Simulation summary

compound & space group & system & theory & mean density of states in a window of roughly ±0.4 eV centred on E$_{F}$ [states/eV per atom] \\
\hline
Zn$_{6}$AgSc & Cmmm & P4/mmm-ordered & r²SCAN & 0.291 \\
Ni2AuCuIn8 & P422 & +2.25% shear strain between [001] and [110] & rev-vdW-DF2 & 0.428 \\
VCuO$_{3}$ & Im-3 & +1.6% biaxial strain in (111), no Poisson relaxation & LDA & 0.585 \\
Zr4Ti4Ag3Hg & I4mm & - & r²SCAN & 0.806 \\